First-principles data

Within r2SCAN+rVV10, the etch step (*O)3Si(OH) + HF(g) → (*O)3SiF + H2O(g) (HF replacing OH, with a neighbouring group of the surface as the proton's relay) on α-cristobalite SiO2(101) with 4.9 single silanols per nm² (1.63 nm² cell) (remark: this method missed its lab check on barriers) is found to have an activation barrier (from the adsorbed state) of 1.75 eV, a transition-state energy (relative to the separated reactants) of 1.03 eV and a reverse barrier (from the adsorbed products) of 1.56 eV. Within ωB97M-V//ωB97X-D3(BJ), gaseous RhO(OH)2⁻ (anion of: dihydroxooxorhodium) (remark: a ground state's spin is unsure) is found to have a ground-state spin multiplicity of 1. Within PBEsol + non-self-consistent spin-orbit coupling on rescaled r2SCAN geometries, a freestanding 0.85 nm (110) film of AlIr in Pm-3m (4 ML, T = 300 K, I ∥ [001]) (remark: not checked against measurements) is found to have a ballistic conductance per width of 9.03 G₀/nm, a ballistic conductance per cross-sectional area of 0.827 ×10¹⁵ S/m², a ratio to the bulk's ballistic conductance per area of 2.54 and a ratio to the bulk's conductivity (at the same constant relaxation time) of 2.16. Within r2SCAN ΔSCF on r2SCAN+rVV10 geometries, a Cl atom (bonded to Ga of the surface) of reacted SiH2Cl2 (split into ClH2Si (on As) and Cl (on Ga)) on bare GaAs(110) (coverage 0.74 per nm²) (remark: not checked against measurements; other products may be lower) is found to have a core-level Cl 2p3/2 binding-energy shift (relative to Cl bonded to Si in gaseous SiH2Cl2) of -3.56 eV, an initial-state part of the Cl 2p3/2 shift (relative to Cl bonded to Si in gaseous SiH2Cl2) of -1.23 eV and a final-state (screening) part of the Cl 2p3/2 shift (relative to Cl bonded to Si in gaseous SiH2Cl2) of -2.33 eV. Within rev-vdW-DF2, the dissociation step H2(a) → 2 H(a) over Rh(111) with an adlayer of 3.0 CH2CHCH2 per nm² (in-plane cell area 1.01 nm²) (remark: this method missed its lab check on clean surfaces' barriers; an adsorbed state may be short-lived; it may split as it lands) is found to have an activation barrier from the adsorbed reactant of 0.00 eV. Within r2SCAN+rVV10, wurtzite Al0.75Sc0.25N with Hf on 6.25% of the cation sites and compensating vacancies on 2.08% of the cation sites ((0001) film at +2% biaxial strain, one quasi-random Al32Sc12Hf3N48 cell) is found to have an effective coordination number of Al of 4.0, a mean bond length of Al of 1.916 Å, an effective coordination number of Sc of 4.2, a mean bond length of Sc of 2.110 Å, an effective coordination number of Hf of 4.5 and a mean bond length of Hf of 2.099 Å. Within HSE06, a pair made of a B substitutional on Si and a C substitutional on N (BSi–CN) in beta-Si3N4 in P6_3/m (charge +1, spin 1/2, on the N site with 3 Si at a mean 1.73 Å, about C1 symmetry, nucleus: Si with 3 N at 1.72 to 1.73 Å and 1 C at 1.88 Å, 1.88 Å from the atom with the most spin) is found to have a net spin on the atom (in its Voronoi cell) of 0.007 electrons, a net s spin on the atom (in its PAW sphere) of -0.004 electrons, a net p spin on the atom (in its PAW sphere) of -0.005 electrons and a net d spin on the atom (in its PAW sphere) of 0.007 electrons. Within binary-encounter-Bethe (BEB) theory on Hartree-Fock orbitals with an ωB97M-V threshold, gaseous ZrCp2Me2 (name: bis(cyclopentadienyl)dimethylzirconium) (remark: not checked against measurements; Hartree-Fock's electronic state may differ from DFT's) is found to have a peak total electron-impact ionization cross section of 31.8 Å² and an electron energy at the peak of the ionization cross section of 73 eV. Within HISS, interstitial H in a-InGaZnO4 at a reduced density of 4.75 g/cm³ (realization no. 4 of the 168-atom cell) (remark: a learned potential made the glass; not checked against measurements) is found to have a transition level below conduction band (+1/-1, between each charge's most stable site, counting only the hydride at -1) of -0.15 eV and a transition level below conduction band (+1/-1, between each charge's most stable site) of -0.01 eV. Within transition-state theory on r2SCAN+rVV10, the reaction MoO2Cl2 → MoO2Cl* + Cl* at a full inhibitor layer of trimethoxy(propyl)silane (bound by Si(nPr)(OMe)3 → SiC6H15O3* + ½ H2; 1.9 per nm²), less one molecule per cell, on bare Ru(0001) (1.57 nm² cell, gas at 10 Pa) (remark: not checked against measurements; an upper limit; with estimated vibrations) is found to have a log10 of the net rate per site in s⁻¹, ignoring competing reactions (250 °C) of 4.2, a log10 of the net rate per site in s⁻¹, ignoring competing reactions (400 °C) of 4.2 and a log10 of the net rate per site in s⁻¹, ignoring competing reactions (550 °C) of 4.1. the fcc Ir(111)/F (12.1 atoms/nm²)/fcc Ir(111) interface (bottom layer first, close-packed rows kept parallel, leads in twinned orientation) was studied in LAK + Landauer transport (remark: the same calculation in r2SCAN missed its lab check on sharp joins of pure metals; an idealized interface), where its specific resistance equals 1.42 fΩ m², its mean electron reflection probability equals 72.5 % and its Landauer conductance per area equals 0.5121 ×10¹⁵ S/m². The etch step H2O2(g) → H2O (near the surface, with no covalent bond to it) + O (on the site's own Si and its neighbour Si), with the surface's Si-Si parted (the first reaction of H2O2 near the Si-Si back bond of (*Si)(*SiH)2Si(OH)) on Si(110), with one H on each top Si atom (1.25 nm² cell) was studied in r2SCAN+rVV10 (remark: its k-points omit Γ, so the gap may be too wide), where its highest occupied level of the slab (before the step, relative to vacuum) equals -5.38 eV and its lowest unoccupied level of the slab (before the step, relative to vacuum) equals -3.31 eV.